Simulation summary

| Compound | System | Theory | Remark | Result |
|---|---|---|---|---|
| alpha-BeO | Be-vacancy-assisted migration of Be-site Ni, path: the lowest for long-range travel within one plane, charge -2 | HSE06 | a rival form or path lies close; the supercell may bias an open shell's anisotropy; not checked against measurements | slope of the migration barrier with tensile biaxial strain in the (001) plane -136 meV/%; slope of the migration barrier with tensile strain under uniaxial stress along [100] (minimum over orientations) -117 meV/%; slope of the migration barrier with tensile strain under uniaxial stress along [100] (maximum over orientations) 23 meV/% |
| anatase (TiO<sub>2</sub>) | Fe diffusing interstitially, path: the lowest for long-range travel, charge +3 | r2SCAN | the supercell may bias an open shell's anisotropy; not checked against measurements | slope of the migration barrier with tensile biaxial strain in the (001) plane 58 meV/%; slope of the migration barrier with tensile strain under uniaxial stress along [100] (minimum over orientations) -48 meV/%; slope of the migration barrier with tensile strain under uniaxial stress along [100] (maximum over orientations) 95 meV/% |
| fluorite CaF<sub>2</sub> | Cu diffusing interstitially, path: the lowest for long-range travel, charge +2 | PBEsol | a rival form or path lies close; the supercell may bias an open shell's anisotropy; not checked against measurements | slope of the migration barrier with tensile biaxial strain in the (001) plane (minimum over orientations) -123 meV/%; slope of the migration barrier with tensile biaxial strain in the (001) plane (maximum over orientations) -24 meV/%; slope of the migration barrier with tensile strain under uniaxial stress along [110] (minimum over orientations) -55 meV/%; slope of the migration barrier with tensile strain under uniaxial stress along [110] (maximum over orientations) 27 meV/% |